First-principles data

Crystal  Space group  Functional  Result
Fe₅GeB₂  I4/mcm, no. 140  r²SCAN  elastic tensor component C11 335 GPa; elastic tensor component C12 148 GPa; elastic tensor component C13 135 GPa; elastic tensor component C33 270 GPa; elastic tensor component C44 145 GPa; elastic tensor component C66 123 GPa
TlBa2LaF8  I-4m2  r2SCAN shifted to the HSE06 gap  direct absorption onset at α = 1 μm⁻¹ 6.31 eV; calculated absorption edge offset above E_g 0.17 eV; direct absorption onset at α = 10 μm⁻¹ 6.31 eV; direct contribution to the absorption coefficient at 589 nm 0.00 per μm; photovoltaic efficiency limit of a 0.5 μm film from direct optical transitions 0.0 %
LiPbGaF₆  P312, no. 149  r²SCAN  energy offset between the first and second valence bands 1.65 eV
V₃SbO₉  Cc, no. 9  r²SCAN  elastic tensor component C11 34.7 GPa; elastic tensor component C12 6.4 GPa; elastic tensor component C13 1.7 GPa; elastic tensor component C22 51.0 GPa; elastic tensor component C23 3.7 GPa; elastic tensor component C33 11.2 GPa
AcCuSbH  P3m1, no. 156  r2SCAN + SOC  spin-splitting energy ΔE (VB) 0.00 meV; CB spin splitting 11 meV; SOC-induced spin-splitting parameter α (conduction band) 0.51 eV Å
ScAu6Zn5  Cmmm  r²SCAN  cell volume per atom 16.2 A^3/atom
SrPtV₂O₈  P3̄m1, no. 164  HSE06  calculated bandgap energy 3.41 eV
Pd₂Pt₆Ga  P4₂/mnm, no. 136  r²SCAN  density of states at the Fermi energy including spin-orbit interaction 0.99 per eV per atom
InPO4  I-4  r²SCAN  formation energy -2.13 eV per atom
YBiTe₃  P2₁/m, no. 11  r2SCAN shifted to the HSE06 gap + SOC  refractive index in the long-wavelength limit 3.73; ε_inf 13.9; refractive index n (λ = 589 nm) 4.20; zero-frequency electronic birefringence Δn(0) 0.400; 589 nm birefringence 0.169; direct absorption onset at α = 1 μm⁻¹ 0.93 eV
C₄H₈Cl₂NpO₃  C2/c, no. 15  r2SCAN+rVV10  largest magnetic moment from the spin density integrated over an atomic sphere 0.79 μB
K₂Zn(H₂P₂O₇)₂·2H₂O  P1̄, no. 2  r2SCAN shifted to the HSE06 gap  principal refractive index at 589 nm (46° from a) 1.51; refractive index at 589 nm in a direction 52° from the b axis 1.52; n(589 nm) at 26° from c 1.55
MnCoIr2  I-4m2  r²SCAN  imaginary part of the dielectric constant due to interband transitions at 3 eV 24; imaginary part of the dielectric constant due to interband transitions at 5 eV 7.6
TiSn₂V₃(PO₄)₆  P1, no. 1  HSE06  calculated direct band gap 1.88 eV; calculated band gap with SOC 1.86 eV
Hf2Cu2Zn15  R-3m  r²SCAN  Hf 5d orbital occupancy per atom 3.8; occupied Hf 5d band center relative to the Fermi level -2.06 eV; Cu 3d orbital occupancy per atom 9.8; occupied Cu 3d band center relative to the Fermi level -3.14 eV; Zn 3d orbital occupancy per atom 10; occupied Zn 3d band center relative to the Fermi level -7.91 eV
K₂NbCl₆ (potassium hexachloroniobate(IV))  P4/mnc, no. 128  r2SCAN+rVV10  convex hull distance ΔE_hull 0.0 meV atom⁻¹; crystal binding energy relative to isolated atoms 3.80 eV per atom; density 2.69 g/cm³